Compound & Symmetry & System & Functional & Result & experimental value \\
\hline
Sr5Pb3F & I4/mcm & - & DFT (r2SCAN) & elongation of the Wulff shape 1; flatness of the Wulff polyhedron 1.03; dominant facet family's share of the equilibrium crystal shape (ECS) area 50 %; average surface energy of the equilibrium crystal shape 0.56 J/m^2; E$_{f}$ of a 5 nm nanoparticle -1.164 eV atom⁻¹; sphericity of the equilibrium crystal shape 0.94 & - \\
BaSe$_{6}$Ta$_{3}$ & No. 189 & - & r²SCAN+rVV10 & magnetic moment per atom 0.00 μB/atom & - \\
orthorhombic Mo$_{3}$O$_{12}$Y$_{2}$ & No. 60 & point defect $\mathrm{H_{i}}$ & the study of a defect in DD-RSH-CAM (with r²SCAN's lattice and size correction) & DD-RSH-CAM donor transition level below the conduction band minimum 2.98 eV; defect acceptor ionization energy E$_{A}$ − E$_{V}$ from DD-RSH-CAM 7.78 eV; DD-RSH-CAM energy separation between the deepest defect level and the nearer of the VBM and CBM 2.98 eV; DD-RSH-CAM defect formation energy of the +1 hydrogen interstitial at the valence band edge (relative to gaseous H$_{2}$) -4.33 eV & - \\
chalcopyrite CuInTe$_{2}$ & - & - & HSE06+D3 & enthalpy of formation -0.33 eV atom⁻¹ & formation enthalpy -107.1 kJ/mol \\
orthorhombic HNaO & - & - & r²SCAN+rVV10 & interlayer slip barrier per unit area 5.94 meV/Å²; interlayer sliding barrier (at the harder gap if there are two) 5.94 meV/Å² & - \\
GdO$_{6}$SnTa & No. 14 & - & hybrid DFT (HSE06) & calculated bandgap 4.65 eV & - \\
Ni$_{3}$SiV$_{2}$ & No. 194 & - & DFT (r2SCAN) & enthalpy of formation -0.43 eV atom⁻¹ & - \\
Ag$_{2}$Al$_{2}$S$_{3}$Te & No. 5 & - & hybrid DFT (HSE06) & calculated bandgap 2.62 eV & - \\
O$_{8}$Pr$_{7}$Te$_{2}$ & No. 166 & - & r²SCAN+D4 & ρ$_{calc}$ 6.93 g cm⁻³; decomposition energy (negative if stable) 131 meV/atom; Fermi-level density of states 0.27 per eV per atom & - \\
NbS$_{3}$(10$\bar{2}$) surface & No. 11 & - & r²SCAN+rVV10 & surface energy 0.42 J/m^2 & - \\
CN$_{4}$Zr$_{5}$ & No. 166 & - & DFT (r2SCAN) & ρ$_{calc}$ 7.09 g cm⁻³; decomposition energy (negative if stable) 14 meV/atom; E$_{coh}$ per atom 7.29 eV atom⁻¹; Fermi-level density of states 0.17 per eV per atom & - \\
La$_{4}$Mo$_{3}$O$_{12}$ & No. 2 & - & r²SCAN+U & highest magnetic moment on any atom 1.06 μB; J$_{s}$ 0.00 T; ferromagnetic stabilization energy relative to the lowest competing magnetic order -28 meV per magnetic atom & - \\
Cr$_{6}$Lu$_{3}$O$_{24}$Sc & No. 5 & - & hybrid DFT (HSE06) & calculated bandgap 3.23 eV & - \\
Hf16Ti7IrO47F & Amm2 & - & r²SCANh & enthalpy of formation -3.54 eV atom⁻¹ & - \\
BCMoTi & No. 63 & - & DFT (r2SCAN) & mean atomic volume 10.4 Å³/atom & - \\
Ba$_{2}$La$_{3}$Ru$_{3}$ & No. 193 & - & r²SCAN+rVV10 & mean atomic volume 28.8 Å³/atom & - \\